We ran HSE06 on TlCuPaTe<sub>4</sub> [P2<sub>1</sub>/m, No. 11] and found that its theoretical band gap is 0.00 eV.